Simulation summary

According to r2SCAN+rVV10, Cd$_3$GaSb$_3$ [P2$_1$] has a crystallographic density D$_x$ of 6.20 g/cm3 and an energy of cohesion of 2.24 eV/atom.
According to r²SCAN, TiCoGe [P-62m] has a shear modulus μ of 87 GPa and a Young's modulus E of 222 GPa.
According to r2SCAN+U+rVV10, Tl$_3$Ni$_2$MnCl$_9$ [R3m] has an atomic volume of 24 Å3/atom.
According to r2SCAN+rVV10, InGaSe$_3$ [Cc] has a crystallographic density D$_x$ of 5.23 g/cm3, an energy relative to competing phases of 17 meV atom⁻¹ and an energy of cohesion of 3.43 eV/atom.
According to HSE, chalcopyrite NaPN$_2$ [I$\bar{4}$2d] has a computed E$_g$^dir of 6.32 eV.
At the r²SCAN level, AlBP2O8 [C2] shows a crystallographic density D$_x$ of 2.69 g/cm3, an energy relative to competing phases of 33 meV atom⁻¹ and an energy of cohesion of 5.91 eV/atom.
According to GGA-PBE, Hf$_7$B$_4$N$_5$ [R$\bar{3}$m] has a crystallographic density D$_x$ of 12.73 g/cm3, an energy relative to competing phases of 14 meV atom⁻¹, an energy of cohesion of 7.42 eV/atom and a DOS at the Fermi level of 0.23 per eV per atom.
According to DD-r2SCANH, elpasolite K$_2$NaScF$_6$ has a computed band gap E$_g$ of 13.0 eV.
At the r²SCAN level, YMnPt [P-62m] shows a magnetization M of 0.0 μB per atom.
At the r²SCAN level, CsMgAlF6 [F-43m] shows an atomic volume of 14 Å3/atom.
At the r²SCAN level, chalcopyrite TlCuTe$_2$ shows an atomic volume of 31 Å3/atom.
According to r²SCAN, IrSbTe [Pca2$_1$] has a formation energy per atom of -0.5 eV/atom.
At the G0W0 with the Bethe-Salpeter equation (from r2SCAN) level, cesium tetraiodoaluminate [I$\bar{4}$] shows a lowest direct exciton energy (G0W0+BSE) of 4.92 eV and a computed exciton binding energy included in the optical gap of 1.14 eV.
At the HSE level, Cs$_2$KLaCl$_6$ [Fm$\bar{3}$m] shows a computed band gap E$_g$ of 6.3 eV.
According to r²SCAN, NiCrS$_2$ [P$\bar{3}$m1] has a formation energy per atom of -0.7 eV/atom.
At the HSE level, zinc tungstate [P3$_1$21] shows a computed E$_g$^dir of 6.48 eV.
According to HSE, Li3AsO4 [I-42m] has a computed band gap E$_g$ of 6.5 eV.
According to r²SCAN, Gd$_2$AlGe$_2$ [P4/mbm] has a crystallographic density D$_x$ of 7.49 g/cm3, an energy relative to competing phases of 23 meV atom⁻¹, an energy of cohesion of 4.65 eV/atom and a DOS at the Fermi level of 0.34 per eV per atom.
At the r2SCAN+rVV10 level, TiOSe [R$\bar{3}$m] shows a crystallographic density D$_x$ of 5.13 g/cm3, an energy relative to competing phases of 68 meV atom⁻¹ and an energy of cohesion of 5.76 eV/atom.
At the r²SCAN level, Rb$_3$AgO [Pm$\bar{3}$m] shows a formation energy per atom of -0.6 eV/atom.
According to HSE, RbPoF5 [I4mm] has a computed band gap E$_g$ of 6.5 eV.
At the r²SCAN level, MnMo2O7 [R-3] shows an atomic volume of 19 Å3/atom.
Measurements on LiNbO3 (phase not stated) find a band gap of 4.19 eV (6 K, indirect, optical absorption). At the HSE level, ilmenite-type lithium niobate shows a computed band gap E$_g$ of 5.5 eV.
According to GGA-PBE, CrMnAs2 [Pmn21] has an atomic volume of 15 Å3/atom.